Computed values

Task: estimate the GGA-PBEsol result for Au diffusion in bulk fcc Rh (remark: the same calculation in r2SCAN missed its lab check).
Answer: activation energy including any defect formation 3.81 eV

Q: What does RPBE give for Ti hopping along the Cu/TiN coincidence interface (Cu(111) ∥ TiN(111), N-terminated) (domain-matched at 4:3 surface unit cells, 30° twist, TiN carrying strains of -2.4% and -2.4%) (remark: the same calculation in r2SCAN missed its lab check; an idealized interface)?
A: The activation energy including any defect formation (along [-101]) is 1.89 eV, the activation energy including any defect formation (along [1-21]) is 1.89 eV, the activation energy in the easiest direction minus the bulk's is 0.27 eV and the activation energy in the easiest direction minus the bulk's, plus the segregation energy is -2.58 eV.

Task: estimate the r²SCAN result for Ni diffusion along the coincidence interface between Cu (111) and the (0001) face of β-Si₃N₄ (domain-matched at 9:1 surface unit cells, 0° twist, Si₃N₄ carrying strains of -0.3% and -0.3%) (remark: this method missed its lab check; an idealized interface).
Answer: activation energy including any defect formation (along [-101]) 2.15 eV, activation energy including any defect formation (along [1-21]) 2.15 eV, activation energy in the easiest direction minus the bulk's -0.13 eV and activation energy in the easiest direction minus the bulk's, plus the segregation energy -0.43 eV

Q: What does GGA-PBEsol give for Cu diffusion along the coincidence interface of Ru(0001) with O-terminated α-quartz SiO2(0001) (domain-matched at 13:4 surface unit cells, 13.9° twist, SiO₂ carrying strains of -0.9% and -0.9%) (remark: the same calculation in r2SCAN missed its lab check; an idealized interface)?
A: The activation energy including any defect formation (along [2-1-10]) is 1.22 eV, the activation energy including any defect formation (along [01-10]) is 1.22 eV, the activation energy in the easiest direction minus the bulk's is -3.80 eV and the activation energy in the easiest direction minus the bulk's, plus the segregation energy is -4.80 eV.